Simulation summary

rhombohedral ordered K0.5Na0.5I in R-3m, no. 166, +1.5% isotropic strain within the (0001) plane
functional: RPBE
energy difference ΔE with respect to the unstrained lattice: 1.023 meV atom⁻¹
average in-plane stress (σ_xx + σ_yy)/2 (tensile > 0): 0.260 GPa

monoclinic Sb2AsPO10 in C2, no. 5, -1.5% [001] uniaxial strain
functional: PET-OMAD-S (machine-learned potential)
energy difference ΔE with respect to the unstrained lattice: 1.998 meV atom⁻¹
uniaxial normal stress (compression negative): -3.272 GPa

orthorhombic InBAsSb in Pmm2, no. 25
functional: AM05
atomic volume: 23 Å³/atom

cubic LaB6 in Pm-3m, no. 221
functional: LDA
incompressibility: 185 GPa
lab value: bulk modulus = 170 GPa (single crystal, 200 K, ultrasonic)